Calculated properties

With r2SCAN meta-GGA, we obtain for FeZnAs (space group P4/nmm) a net magnetic moment of 0.00 μB/atom. Calculations on IrZn (space group #194) with r2SCAN meta-GGA yield a bulk modulus of 232 GPa. Calculations on TlSnAs2 (space group P3m1) with r2SCAN meta-GGA yield a density of 6.94 g/cm³, a cohesive energy of 2.69 eV/atom and a states at Fermi level of 0.424 per eV per atom. With r²SCAN+U, we obtain for manganic fluoride (space group #15) a spin polarisation of a current along its best direction of 0.0 %, a largest altermagnetic splitting of 0.00 eV, a mean altermagnetic splitting of 0.000 eV and a lead of the best altermagnetic order over the best other of -57.2 meV per magnetic atom. With r²SCAN+rVV10, we obtain for Ni₂O₆TcTi (space group #148) a volume of 10.1 Å³/atom. With r²SCAN+rVV10, we obtain for AgF₃Mn (space group #62) a density of 5.53 g/cm³, an energy above competing phases of 73 meV/atom and a cohesive energy of 4.08 eV/atom. With DFT (PBEsol), we obtain for LuOs₂Si₂ (space group #139) a density of 12.65 g/cm³ and a states at Fermi level of 0.54 per eV per atom. Calculations on Fe₃MnN₅Si (space group #9) with r2SCAN meta-GGA yield a net magnetic moment of 0.00 μB/atom.